InZrSc in #194, (10$\bar{1}$0)-oriented surface, 13.0 Å film | DFT (PBEsol) | calculated band-gap energy: 0.00 eV